Simulation summary

Task: estimate the r2SCAN+rVV10 result for intermetallic V2Cr3 (I4/mmm, tetragonal) (-1% biaxial strain parallel to (110)).
Answer: electronic density of states near the Fermi level (within about 0.2 eV) 0.623 states/eV per atom, ΔE vs. the undeformed cell 2.489 meV/atom and mean in-plane stress (negative in compression) -3.411 GPa

Q: What does mBEEF give for intermetallic NbW3 (P4/mmm, tetragonal)?
A: The electronic density of states near the Fermi level (within about 0.2 eV) is 0.374 states/eV per atom, the ⟨vF⟩ is 8.320 10⁵ m/s and the energy relative to the Fm-3m phase is 9.31 meV/atom.

Task: estimate the r²SCAN result for intermetallic PtCu3 (C2/m, monoclinic) (using the PtAu3 cell parameters).
Answer: electronic density of states near the Fermi level (within about 0.2 eV) 0.412 states/eV per atom and ⟨vF⟩ 6.355 10⁵ m/s

Q: What does DFT-LDA give for titanium aluminide (Cm, monoclinic)?
A: The electronic density of states near the Fermi level (within about 0.2 eV) is 0.572 states/eV per atom.